Simulation summary

crystal & space group & system & functional & theoretical widest gap near the Fermi level [eV] & theoretical gap between filled and empty levels [eV] \\
\hline
lithium niobite & P6₃/mmc, No. 194 & - & r2SCAN+rVV10 & 1.836 & 1.836 \\
Cd5ZnS5Se & R3 & - & DFT-LDA & 0.818 & 0.818 \\
Sr2ZnO2I2 & C2/m & S substituting for I, 1 in 12 & r²SCAN & 3.277 & 0.452 \\
Y₃Sc₂InN₆ & P4mm, No. 99 & - & HSE & 1.253 & 1.253 \\